Simulation summary

| Formula | Symmetry | System | Method | Remark | Adsorption energy per F atom (against ½ F2, negative if bound, without zero-point energy) [eV] |
|---|---|---|---|---|---|
| TaN | P-6m2, no. 187 | free-standing (0001) slab, 1.3 nm thick,, thickness 9 atomic layers, two Ta-terminated surfaces, plus an ordered top-side F adlayer, areal density 6.7 at./nm² | RPBE on rescaled r2SCAN geometries | not checked against measurements | -4.50 |